Computed values

Ga on Hf's site near the interface of amorphous HfO2 on amorphous In3GaZn2O8, 5.8 Å into the amorphous HfO2 from interface 2, at a site bonded to 6 O; HSE06 (remark: one site in one model; shallow levels aren't counted); thermodynamically stable charge state with EF at the valence band maximum of amorphous In3GaZn2O8: 1 e; stable charge q with the Fermi energy at the amorphous In3GaZn2O8 conduction-band edge: -1 e
O vacancy with added S near the amorphous Al2O3/amorphous In3GaZn2O8 interface, d_int = 0.4 Å (in a-In3GaZn2O8, from interface #1); HISS (remark: one site in one model; shallow levels aren't counted; the passivant doesn't stay bonded at the defect; includes a wider rearrangement of the stack; a more oxidized form may be more stable; its depth differs with its charge); thermodynamically stable charge state with EF at the valence band maximum of amorphous In3GaZn2O8: 6 e